formula & symmetry & case & theory & calculated VBM–CBM gap [eV] \\
\hline
tetragonal titanium molybdenum carbide (TiMoC) & I-4m2 & in the unit cell of VMoC & GGA-PBE & 0.00 \\